crystal & case & method & remark & result \\
\hline
(NH$_2$ + H)/Si(100)-(2×1) with one pair on every dimer and all pairs oriented alike along the row & band of the rock of CH3 bonded to Si (the 2nd highest in wavenumber of 3 such; 2 modes per cell) at the reacting site after the step N-H* + SiMe3(NMe2) → N-SiMe3* + HNMe2, 1.2 nm² supercell & DFT (PBEsol) & the product may have lower forms & intensity-weighted mean harmonic frequency 733 cm-1 \\
α-quartz silicon(IV) oxide & (O$_{i}$–H$_{i}$) defect complex, charge 0, C1 symmetry, local vibrational mode: the highest of 2, mainly a stretch of O-H & HSE06 at r²SCAN's lattice & - & harmonic vibrational frequency 3575 cm-1 \\